{"formula": "hexagonal Ti2Sn", "sg": "P63/mmc", "case": "-3% uniaxial strain along [11-20]", "expt.": "unstrained Ti2Sn (hP6, P63/mmc): a = 4.65 Å", "xc": "r2SCAN meta-GGA", "cell length a [Å]": 4.749, "unit-cell parameter c [Å]": 5.642, "ρ_calc [g/cm³]": 6.617, "average nearest-neighbor distance [Å]": 2.742, "shortest Sn nearest-neighbour distance [Å]": 2.703, "d_max from Sn to its first coordination shell [Å]": 3.114}